Computed values

| formula | symmetry | case | functional | remark | top optical phonon [cm-1] |
|---|---|---|---|---|---|
| Ge5Sn3 | Cm | +3% biaxial strain in the (001) plane | GFN1-xTB (tight binding) | without LO-TO splitting | 235 |